Calculated properties

InP, Si_{i}, at the global minimum of its migration energy profile / HSE06 (remark: a rival form or path lies close; the same calculation in r2SCAN missed its lab check) / charge-state +2 relaxation volume, Fermi level pinned to the valence band edge: 21.3 Å³ / relaxation volume at charge +2, Fermi level at the bottom of the conduction band: 49.6 Å³
amorphous SiO2 with 4.1 OH/nm², reaction O-[C4H12NSi]* + MoOCl4 → O-MoCl4(O[C4H12NSi])* at a full inhibitor layer of bis(dimethylamino)dimethylsilane (bound by SiMe2(NMe2)2 + H* → SiC4H12N* + C2H7N; 2.1 per nm²), 10 Pa gas pressure, 1.45 nm² cell / transition-state theory on optB88-vdW//r2SCAN+rVV10 (remark: not checked against measurements; one patch of a glass that a learned potential made; the adsorbed precursor is ionized, so this holds only at about one per cell; the product can fall back, so it assumes a further step that takes 1 s; the slab has a lower form; with estimated vibrations) / log10 of the net rate per site in s⁻¹ at 250 °C, ignoring competing reactions: -12.5 / log10 of the net rate per site in s⁻¹ at 400 °C, ignoring competing reactions: -12.3 / log10 of the net rate per site in s⁻¹ at 550 °C, ignoring competing reactions: -12.6
ligand substitution in aqueous medium ([TaO(OH)3(H2O)2] + C4H7NO4 ⇄ [Ta(C4H5NO4)(OH)3] + 3 H2O), ligand, in any protonation state: L-aspartate / DLPNO-CCSD(T)/CBS//B3LYP-D4 plus ωB97M-V/SMD solvation with no outer waters (remark: not checked against measurements, and ωB97M-V/SMD's mean absolute error on binding constants is 8.1 log units) / log_10 K (25 °C): 7.2
intermediate in the aqueous cleavage of the Ga-N bond of [Ga(OH)3-NH2]⁻ (a cluster model of GaN in an alkali) by H3PO4, 3 further explicit waters, etchant at 1 mol/L, a path on which the metal first binds the new group; at this point: with the bond whole and a new group other than water on the metal / B3LYP-D4/C-PCM / length of the Ga–N bond to the leaving group: 1.986 Å
anatase TiO2 supercell of 16 formula units with 1 La and 1 Ta substituting for Ti, lowest-energy arrangement identified, zero stress, space group C2, ideal anatase setting with a ≤ b, monodomain, clamped (constant-strain) response at 0 K / r2SCAN+rVV10 with PBEsol's Born charges and ε∞ (remark: this method missed its lab check; the cell is polar, so this may be a frozen ferroelectric's response) / differential permittivity along b averaged over fields from −1 to +1 MV/cm: 40.6 / induced polarisation along the b axis at 1 MV/cm, in the stiffer sense: 3.46 μC cm⁻² / stored energy density at 1 MV/cm along the b axis for the stiffer field polarity: 1.73 J/cm³ / electric-field-induced polarisation under 1 MV/cm in the more polarisable sense of the b axis: 3.55 μC cm⁻² / stored energy density at 1 MV/cm along the b axis for the softer field polarity: 1.77 J/cm³
1,3-CHD_ads → cyclo[CCHCH2CH2CHCH]_ads + H_ads on the (0001) facet of Co, chd: 1,3-cyclohexadiene / harmonic transition-state theory on optB88-vdW//rev-vdW-DF2 (remark: the same calculation in rev-vdW-DF2 missed its lab check on barriers) / log10 of the forward rate coefficient in s⁻¹ at 200 °C: 7.2 / log10 of the forward rate coefficient in s⁻¹ at 300 °C: 8.3 / log10 of the forward rate coefficient in s⁻¹ at 400 °C: 9.1 / log10 kb (s⁻¹ per site, unit coverages) at 300 °C: 9.3 / log10 of the reaction probability per gas-surface collision at 300 °C: 0.0
cyclo[CCHCHCHCHCH](ads) → cyclo[CCCHCHCHCH](ads) + H(ads) on the mixed Ru/Si-terminated (110) surface of CsCl-structured RuSi / harmonic transition-state theory on RPBE//rev-vdW-DF2 / log10 of the forward rate coefficient in s⁻¹ at 200 °C: 6.7 / log10 of the forward rate coefficient in s⁻¹ at 300 °C: 7.9 / log10 of the forward rate coefficient in s⁻¹ at 400 °C: 8.7 / log10 kb (s⁻¹ per site, unit coverages) at 300 °C: 9.1
anatase TiO2 with 1 Al for Ti and 1 interstitial Li in 8 formula units, lowest arrangement found, stress-free, space group P222 / r2SCAN+rVV10 (remark: not checked against measurements) / average length of the bonds to titanium: 1.948 Å / shortest Ti–X bond (X = any bonded atom): 1.915 Å / ECoN(Ti): 6 / Δr_max(Ti) from the ideal site: 0.03 Å / average length of the bonds to aluminum: 1.905 Å / shortest Al–X bond (X = any bonded atom): 1.904 Å
Si2N2O-on-silicon system with (001) substrate orientation, Si atom (bonded to 1 H at 1.47 Å and 3 Si at 2.36 to 2.44 Å; 1.0 Å into the Si from the interface) in a stack / HSE06 (remark: one small model of the interface) / ground-state Si partial charge from intrinsic atomic orbitals: 0.11 e
amorphous indium gallium zinc oxide with an atomic ratio of In:Ga:Zn = 1:1:2, O atom (bonded to 1 In and 3 Zn; 2.58 Å from the defect) at an O vacancy holding one H (charge -1; as H on metal; the missing O was bonded to 1 In and 2 Zn; nearest metals Zn at 1.6 Å, Zn at 1.9 Å, In at 2.0 Å, Zn at 3.0 Å and Zn at 3.1 Å) / r²SCAN (remark: such values missed their lab check; a learned potential made the glass; it may ionize in a larger cell; metals trap two of the electrons, and in HSE06 such forms are almost never as stable as charge +1; the sign means little, as η is near 1) / electric quadrupole coupling constant C_Q of the O-17 nucleus: 2.07 MHz / asymmetry parameter of the nuclear quadrupole interaction: 0.94
amorphous Ta2O5 with 4.7 OH per nm², bis(dimethylamino)dimethylsilane adsorbed, 1.27 nm² cell, gas at 10 Pa / transition-state theory on ωB97M-V//r2SCAN+rVV10 (remark: not checked against measurements; one patch of a glass that a learned potential made; the slab has a lower form) / base-10 logarithm of the equilibrium fractional coverage of the intact adsorbate at 250 °C, without reactions: -3.9
Pt (Fm-3m, No. 225), unsupported (111) film with a thickness of 0.45 nm, made, 2 monolayers / PBEsol / relaxed interlayer distance between layers 1 and 2 from the top: 2.283 Å
orthorhombic Hf0.5Zr0.5O2 slab between the (111) surfaces of two TiN electrodes, model's 23 Zr atoms bonded to seven O in the orthorhombic Hf0.5Zr0.5O2 in a stack / PBEsol on r2SCAN geometries (remark: atoms' shifts narrowly missed their lab check; one small model of the interface; the stack's own moments are left out; the shift's zero is unsure by a few tenths of an eV) / mean initial-state Zr 3d binding-energy shift (relative to the mean line 3 to 5.5 Å from the metal in the orthorhombic Hf0.5Zr0.5O2): -0.03 eV / lowest initial-state Zr 3d binding-energy shift (relative to the mean line 3 to 5.5 Å from the metal in the orthorhombic Hf0.5Zr0.5O2): -0.21 eV / highest initial-state Zr 3d binding-energy shift (relative to the mean line 3 to 5.5 Å from the metal in the orthorhombic Hf0.5Zr0.5O2): 0.15 eV
amorphous In-Ga-Zn oxide (In:Ga:Zn = 1:3:2), O atom (bonded to 1 In and 2 Ga at 1.84 to 2.13 Å), defect-free, quenched sample 4 / HSE06 on r2SCAN geometries (remark: such values missed their lab check; a learned potential made the glass) / electric quadrupole coupling constant C_Q of the O-17 nucleus: 5.50 MHz
the reaction RuH2(PF3)* → RuH(PF3)* + H* on Ru(0001) / RPBE//rev-vdW-DF2 (remark: this method puts whole depositions too far uphill; a bond is so stretched that an adsorbate may be little more than its pieces; a ligand is bound by another atom than usual) / reaction energy for separately adsorbed reactants and products: -0.31 eV
gas-phase ion-pair formation e⁻ + MoCl5(NMe3) → MoCl5⁻ + NMe3⁺ + e⁻ / B2GP-PLYP-D3(BJ)//ωB97X-D3(BJ) (remark: not checked against measurements) / thermodynamic energy threshold E_thr at 0 K: 4.74 eV